First-principles data

crystal	space group	system	method	calculated Eg (direct) [eV]	observed
AlBN2	P3m1, No. 156	-	PBE0@PBE	7.016	-
Si2GeSn	P3m1, No. 156	(11-20) surface plane, film thickness: 6.1 Å, termination: H	DFT-PBEsol	2.313	-
InAlO3	R3m	(11-20) surface, 9.7 Å film	HSE06@PBE	3.015	-
AlTaO4	I41md	(110) surface, 4.6 Å film	DFT-PBEsol	3.942	-
SnSi2Ge3	P3m1, No. 156	(11-20) surface plane, film thickness: 4.0 Å, termination: H	WC	2.106	-
Cd2ZnSeTe2	Imm2	(010) surface, 8.8 Å film	PBE0@PBE	2.577	-
In2Al3P3As2	R3m	(11-20) surface, 8.1 Å film	LAK	2.094	-
MgZnSe2	P3m1, No. 156	(11-20) surface plane, 4.1 Å thick film	HSE06@PBE	3.865	-
SnGeO4	P2/c, No. 13	-	DFT-HSE06	2.954	-
TlAlPAs	P3m1, No. 156	(11-20) surface plane, 6.2 Å thick film	HSE06+D3(BJ)	1.495	-
GaAl3As4	Cm, No. 8	(010) surface plane, 8.0 Å thick film	HSE06@PBE	2.359	bulk Ga0.25Al0.75As (alloy, F-43m): smallest direct gap = 2.42 eV (300 K, Schottky barrier photoresponse)
WMoS2Te2	Cm, No. 8	ultrathin sheet, 1L	HSE06@PBE	1.574	-